{"formula": "O⁻ formation from gas-phase MnO by electron attachment with loss of atomic Mn", "xc": "r²SCAN-D4//ωB97X-D3(BJ)", "remark": "not checked against measurements", "minimum energy thermochemically required for the reaction at 0 K [eV]": 3.33}
{"formula": "the gas-phase dissociative electron attachment e⁻ + GaBr2 → GaBr + Br⁻", "xc": "B2GP-PLYP-D3(BJ)//ωB97X-D3(BJ)", "remark": "not checked against measurements", "minimum energy thermochemically required for the reaction at 0 K [eV]": -1.67}
{"formula": "gas-phase dissociative electron attachment e⁻ + Ru(MeCp)H → Ru(MeCp)⁻ + H", "xc": "B2GP-PLYP-D3(BJ)//ωB97X-D3(BJ)", "remark": "not checked against measurements; a ground state's spin is unsure", "minimum energy thermochemically required for the reaction at 0 K [eV]": 2.71}
{"formula": "dissociation of an isolated ClO2F molecule into ClOF and O⁻ upon capture of a free electron", "xc": "PBE0-D3(BJ)//ωB97X-D3(BJ)", "remark": "not checked against measurements", "minimum energy thermochemically required for the reaction at 0 K [eV]": 1.76}
{"formula": "gas-phase dissociative ionization e⁻ + TiF4(thf) → TiF3(thf)⁺ + F + 2 e⁻", "case": "thf: tetrahydrofuran", "xc": "ωB97M-V//ωB97X-D3(BJ)", "remark": "not checked against measurements", "minimum energy thermochemically required for the reaction at 0 K [eV]": 12.07}
{"formula": "gas-phase DI process e⁻ + RhCl2(NH2) → 2e⁻ + RhCl2⁺ + NH2", "xc": "ωB97M-V//ωB97X-D3(BJ)", "remark": "not checked against measurements; a ground state's spin is unsure", "minimum energy thermochemically required for the reaction at 0 K [eV]": 12.30}
{"formula": "gas-phase dissociative electron attachment e⁻ + YH(OEt)2 → YH(OEt) + OEt⁻", "xc": "PBE0-D3(BJ)//ωB97X-D3(BJ)", "remark": "not checked against measurements", "minimum energy thermochemically required for the reaction at 0 K [eV]": 3.20}
{"formula": "gas-phase dissociative ionization e⁻ + ZrF2(NMe2) → ZrF(NMe2)⁺ + F + 2 e⁻", "xc": "r²SCAN-D4//ωB97X-D3(BJ)", "remark": "not checked against measurements", "minimum energy thermochemically required for the reaction at 0 K [eV]": 13.04}
{"formula": "the gas-phase dissociative electron attachment e⁻ + C2F3Br → CF2CBr⁻ + F", "case": "parent molecule: bromotrifluoroethylene", "xc": "CCSD(T)//ωB97X-D3(BJ)", "remark": "not checked against measurements", "minimum energy thermochemically required for the reaction at 0 K [eV]": 2.38}
{"formula": "gas-phase ion-pair formation e⁻ + InMe2(NHtBu) → InMe2⁻ + NHtBu⁺ (rearranged) + e⁻", "xc": "PBE0-D3(BJ)//ωB97X-D3(BJ)", "remark": "not checked against measurements", "minimum energy thermochemically required for the reaction at 0 K [eV]": 6.65}
{"formula": "gas-phase dissociative ionization e⁻ + Ir(MeCp)(CO) → Ir(CO)⁺ + MeCp + 2 e⁻", "xc": "r²SCAN-D4//ωB97X-D3(BJ)", "remark": "not checked against measurements; a ground state's spin is unsure", "minimum energy thermochemically required for the reaction at 0 K [eV]": 11.94}
{"formula": "dissociation of an isolated IrF3(NH2) molecule into IrF2(NH2) and F⁻ upon capture of a free electron", "xc": "CCSD(T)//ωB97X-D3(BJ)", "remark": "not checked against measurements", "minimum energy thermochemically required for the reaction at 0 K [eV]": 0.13}